Compound, Symmetry, System, Functional, Remark, Result
β-Si3N4, P63/m, "Mg on Si's site next to a vacancy of N, charge 0, spin 1/2, on the N site with 3 Si at a mean 1.73 Å, about Cs symmetry, nucleus: N with 3 Si at 1.69 to 1.77 Å, 4.64 Å from the atom with the most spin", HSE06, this charge is never the stable one, ¹⁴N isotropic hyperfine coupling constant 14.8 MHz; nitrogen-14 anisotropic hyperfine parameter (A∥ − a)/2 2.50 MHz; ¹⁴N quadrupole coupling constant e²qQ/h -2.01 MHz; η_EFG 0.30; Voronoi spin population of the atom 0.048 electrons; s contribution to the site's PAW-sphere spin magnetisation 0.005 electrons
wurtzite GaN, P63mc, "B on Ga's site next to a vacancy of Ga, charge -1, spin 1, about C1 symmetry, nucleus: N with 1 B at 1.60 Å and 2 Ga at 1.99 to 2.00 Å, with the most spin", HSE06, -, ¹⁴N isotropic hyperfine coupling constant 18.4 MHz; nitrogen-14 anisotropic hyperfine parameter (A∥ − a)/2 19.7 MHz; ¹⁴N quadrupole coupling constant e²qQ/h 3.74 MHz; η_EFG 0.33; Voronoi spin population of the atom 0.848 electrons; s contribution to the site's PAW-sphere spin magnetisation 0.024 electrons
AlN, -, "Al antisite on the N site (Al(N)), charge +3, spin 1/2, about C1 symmetry, nucleus: N with 4 Al at 1.81 to 1.89 Å, 3.07 Å from the atom with the most spin", r2SCAN on HSE06 geometries, this charge is never the stable one; in a test radical the isotropic part was over 25% off the all-electron value, ¹⁴N isotropic hyperfine coupling constant 18.6 MHz; nitrogen-14 anisotropic hyperfine parameter (A∥ − a)/2 3.30 MHz
Si2N2O, Cmc21, "P on Si's site, charge 0, spin 1/2, about C1 symmetry, nucleus: N with 2 Si at 1.71 Å and 1 P at 1.81 Å, 1.81 Å from the atom with the most spin", DD-PBE0 on HSE06 geometries, this charge is never the stable one, ¹⁴N isotropic hyperfine coupling constant 81.4 MHz; nitrogen-14 anisotropic hyperfine parameter (A∥ − a)/2 10.1 MHz; ¹⁴N quadrupole coupling constant e²qQ/h -2.57 MHz; Voronoi spin population of the atom 0.211 electrons
h-BN, P63/mmc, "interstitial H, at the measured lattice, charge 0, spin 1/2, about C3v symmetry, nucleus: N with 3 B at 1.45 Å, 2.0 Å from the atom with the most spin", DD-PBE0 on HSE06 geometries, this charge is never the stable one, ¹⁴N isotropic hyperfine coupling constant 14.1 MHz; nitrogen-14 anisotropic hyperfine parameter (A∥ − a)/2 4.72 MHz; ¹⁴N quadrupole coupling constant e²qQ/h 0.23 MHz; Voronoi spin population of the atom 0.082 electrons